1. Ca5P8 (C2/m): HSE06 computed maximum bandgap in the neighbourhood of the Fermi energy 1.874 eV, computed gap between the highest occupied and lowest unoccupied levels 1.874 eV